Computed values

The (100) surface of Hf2B3 (Cmcm) (5.2 Å film) was studied in HSE06, where its density of electronic states g(E) within roughly 0.2 eV on either side of the Fermi level equals 0.398 states/eV per atom.
Within PBEsol, the (001) face of Ca₅Pd₂ (No. 15) (7.6 Å film) is found to have a density of electronic states g(E) within roughly 0.2 eV on either side of the Fermi level of 0.603 states/eV per atom.
A (010)-oriented slab of indium bismuthide (about 8 Å thick (on the ordered crystal's own axes)) was studied in r2SCAN (remark: doubtful), where its density of electronic states g(E) within roughly 0.2 eV on either side of the Fermi level equals 0.530 states/eV per atom.
The (100) face of Ta₂Pd (No. 69) (12.7 Å film) was studied in PBEsol, where its density of electronic states g(E) within roughly 0.2 eV on either side of the Fermi level equals 0.893 states/eV per atom.
Within HISS, a (100)-oriented slab of BaZnAl₃ (about 13 Å thick, with Ga for the outermost Zn) is found to have a density of electronic states g(E) within roughly 0.2 eV on either side of the Fermi level of 0.338 states/eV per atom.
Within HSE06, the (110) face of MgZrCo (No. 63) (12.4 Å film) is found to have a density of electronic states g(E) within roughly 0.2 eV on either side of the Fermi level of 0.512 states/eV per atom.
The (112̄0) face of Mn₂Co₂SiGe (No. 187) (7.9 Å film) was studied in PBEsol, where its density of electronic states g(E) within roughly 0.2 eV on either side of the Fermi level equals 0.884 states/eV per atom, its near-E_F spin polarization equals -6.58 % and its maximum local spin moment equals 2.567 μ_B.
Within r2SCAN, the (010) face of Co₂Ge₃ (No. 15) (7.4 Å film) is found to have a density of electronic states g(E) within roughly 0.2 eV on either side of the Fermi level of 0.421 states/eV per atom.
Within PBEsol, the (0001) surface of Pt2AuTe3 (P-3m1) (15.3 Å film) is found to have a density of electronic states g(E) within roughly 0.2 eV on either side of the Fermi level of 0.360 states/eV per atom.
Within PBEsol, Mo2AsS2 (P21/m) is found to have a density of electronic states g(E) within roughly 0.2 eV on either side of the Fermi level of 0.353 states/eV per atom.
The (112̄0) face of La₂Ni₂GeSi (No. 187) (4.1 Å film) was studied in r2SCAN, where its density of electronic states g(E) within roughly 0.2 eV on either side of the Fermi level equals 1.099 states/eV per atom.
Within HSE06, the (112̄0) face of BaSrCu₂Si₂ (No. 164) (6.1 Å film) is found to have a density of electronic states g(E) within roughly 0.2 eV on either side of the Fermi level of 0.433 states/eV per atom.
The (010) face of La₂ZnSi (No. 11) (6.2 Å film) was studied in r2SCAN, where its density of electronic states g(E) within roughly 0.2 eV on either side of the Fermi level equals 0.949 states/eV per atom.
The (110) face of CaMg₅La₄ (No. 123) (11.1 Å film) was studied in HSE06 (remark: doubtful), where its density of electronic states g(E) within roughly 0.2 eV on either side of the Fermi level equals 0.724 states/eV per atom.
The (010) face of Y₂ZnSn (No. 11) (6.3 Å film) was studied in HSE06, where its density of electronic states g(E) within roughly 0.2 eV on either side of the Fermi level equals 0.681 states/eV per atom.
The (101̄0) face of Mn₅Ni (No. 189) (3.7 Å film) was studied in HSE06, where its density of electronic states g(E) within roughly 0.2 eV on either side of the Fermi level equals 0.510 states/eV per atom.